Within N12, a Ca2Pt2Sn(1 0 0) slab in #71 (slab thickness = 4.4 Å) is found to have a vacuum work function of 2.90 eV.
Within DFT (LDA), a Zr3CoSi2(1 0 0) slab in #62 (slab thickness = 10.5 Å) is found to have a vacuum work function of 4.28 eV.